Computed values

Task: estimate the PBE0-D3(BJ)/SMD//B3LYP-D4 with no outer waters result for the ligand substitution reaction [Ga(NH3)4(H2O)2]³⁺ + NH3 → [Ga(NH3)5(H2O)]³⁺ + H2O in water (remark: the same calculation in ωB97M-V/SMD missed its lab check; the method's mean absolute error on like measurements is 8.8 log units).
Answer: base-10 logarithm of the binding constant K at 25 °C 5.9

Q: What does r2SCAN-D4/SMD//B3LYP-D4 with 12 explicit outer waters give for ligand substitution in aqueous medium according to [La(HO2)2(H2O)5]⁺ + HO2⁻ → [La(HO2)3(H2O)3] + 2 H2O (ligand, in any protonation state: peroxide) (remark: the same calculation in ωB97M-V/SMD missed its lab check; the method's mean absolute error on like measurements is 1.9 log units)?
A: The base-10 logarithm of the binding constant K at 25 °C is 1.7.

Task: estimate the LC-ωPBE-D3(BJ)/SMD//B3LYP-D4 with no outer waters result for [Ru(H2O)6]3+ + C3H5O3- = [Ru(C3H5O3)(H2O)4]2+ + 2 H2O (aqueous) (ligand, in any protonation state: L-lactate) (remark: the same calculation in ωB97M-V/SMD missed its lab check; the method's mean absolute error on like measurements is 8.8 log units).
Answer: base-10 logarithm of the binding constant K at 25 °C 14.8

Task: estimate the ωB97M-V/C-PCM//B3LYP-D4 with no outer waters result for the aqueous equilibrium [Fe(H3SiO4)(H2O)5]²⁺ + H3SiO4⁻ ⇌ [Fe(H3SiO4)2(H2O)4]⁺ + H2O (ligand, in any protonation state: silicate) (remark: the same calculation in ωB97M-V/SMD missed its lab check).
Answer: base-10 logarithm of the binding constant K at 25 °C 24.6

Task: estimate the PBE0-D3(BJ)/SMD//B3LYP-D4 with 12 explicit outer waters result for the reaction [Zn(H2O)6]²⁺ + C3H6NO2⁻ ⇌ [Zn(C3H6NO2)(H2O)4]⁺ + 2 H2O in aqueous solution (ligand, in any protonation state: L-alaninate) (remark: the same calculation in ωB97M-V/SMD missed its lab check; the method's mean absolute error on like measurements is 2.2 log units).
Answer: base-10 logarithm of the binding constant K at 25 °C 8.6

Q: What does LC-ωPBE-D3(BJ)/SMD//B3LYP-D4 with no outer waters give for the aqueous equilibrium [Au(H2O)2]⁺ + C5H7O2⁻ ⇌ [Au(C5H7O2)(H2O)] + H2O (ligand, in any protonation state: acetylacetonate) (remark: the same calculation in ωB97M-V/SMD missed its lab check; the method's mean absolute error on like measurements is 8.8 log units)?
A: The base-10 logarithm of the binding constant K at 25 °C is 20.2.

Task: estimate the r2SCAN-D4/SMD//B3LYP-D4 with no outer waters result for the reaction [Ag(H2O)5]⁺ + I⁻ ⇌ [AgI(H2O)] + 4 H2O in aqueous solution (remark: the same calculation in ωB97M-V/SMD missed its lab check; the method's mean absolute error on like measurements is 8.8 log units; a structure keeps a stray imaginary mode).
Answer: base-10 logarithm of the binding constant K at 25 °C 13.8

Q: What does ωB97M-V/SMD//B3LYP-D4 with no outer waters give for [Sn(H2O)5]²⁺ + NH3 = [Sn(NH3)(H2O)5]²⁺ (aqueous) (remark: this method missed its lab check; the method's mean absolute error on like measurements is 8.1 log units)?
A: The base-10 logarithm of the binding constant K at 25 °C is 5.1 and the ΔG°_rxn(25 °C) is -29.2 kJ mol⁻¹.

Task: estimate the ωB97M-V/SMD//B3LYP-D4 with 12 explicit outer waters result for the ligand substitution reaction [Ru(H2O)6]³⁺ + NH2OH → [Ru(NH2OH)(H2O)5]³⁺ + H2O in water (ligand, in any protonation state: hydroxylamine) (remark: this method missed its lab check; the method's mean absolute error on like measurements is 1.8 log units).
Answer: base-10 logarithm of the binding constant K at 25 °C 7.4 and ΔG°_rxn(25 °C) -42.1 kJ mol⁻¹

Q: What does ωB97M-V/SMD//B3LYP-D4 with no outer waters give for the reaction [Pb(H2O)6]²⁺ + C2H2N3⁻ ⇌ [Pb(C2H2N3)(H2O)3]⁺ + 3 H2O in aqueous solution (ligand, in any protonation state: 1,2,4-triazole) (remark: this method missed its lab check; the method's mean absolute error on like measurements is 8.1 log units)?
A: The base-10 logarithm of the binding constant K at 25 °C is 9.2 and the ΔG°_rxn(25 °C) is -52.5 kJ mol⁻¹.

Task: estimate the PBE0-D3(BJ)/SMD//B3LYP-D4 with 12 explicit outer waters result for the aqueous equilibrium [Al(H2O)6]³⁺ + H2PO2⁻ ⇌ [Al(H2PO2)(H2O)5]²⁺ + H2O (ligand, in any protonation state: hypophosphite) (remark: the same calculation in ωB97M-V/SMD missed its lab check; the method's mean absolute error on like measurements is 2.2 log units).
Answer: base-10 logarithm of the binding constant K at 25 °C 4.5

Q: What does r2SCAN-D4/SMD//B3LYP-D4 with 12 explicit outer waters give for aqueous complex formation ([Cu(C2H8N2)(H2O)3]^2+ + C2H8N2 = [Cu(C2H8N2)2(H2O)]^2+ + 2 H2O) (ligand, in any protonation state: ethylenediamine) (remark: the same calculation in ωB97M-V/SMD missed its lab check; the method's mean absolute error on like measurements is 1.9 log units; a structure keeps a stray imaginary mode)?
A: The base-10 logarithm of the binding constant K at 25 °C is 10.6.